Computed values

1. O vacancy with added S near the amorphous HfO2/amorphous SiO2 interface, at a depth of 1.2 Å in amorphous HfO2 from interface 1: HSE06 (remark: one site in one model; the defect moves or rebonds away from this site; this method missed its lab check) isotropic part of the 33S hyperfine tensor at the atom with the largest spin, charge state +1 16.2 MHz